{"compound": "gas-phase formation of BBr(CH3)2 and CH4 from B(CH3)3 and HBr by protonolysis", "method": "r2SCAN-D4//ωB97X-D3(BJ)", "reaction enthalpy at 298 K [kJ/mol]": -91.5}
{"compound": "SnSSe (S-Sn-Se from the bottom) on PtSe2 bilayer sliding from AbC AcB to AbC BaC stacking", "system": "sites lettered from the bottom, anions in capitals, strained to a common lattice", "method": "DFT (LDA)", "remark": "not checked against measurements; rough, as the gap is nearly or fully closed", "change in the electrostatic potential step (vacuum above minus below) [mV]": -238.0, "switchable 2D polarization (half the magnitude of the change in the vertical dipole per area) [pC/m]": 1.054, "sliding barrier (out of AbC BaC stacking) [meV per unit cell]": 30.23, "sliding barrier per area (out of AbC BaC stacking) [meV/Å²]": 2.568, "sliding barrier (out of AbC AcB stacking) [meV per unit cell]": 16.48, "peak interlayer shear stress (out of AbC BaC stacking) [MPa]": 502}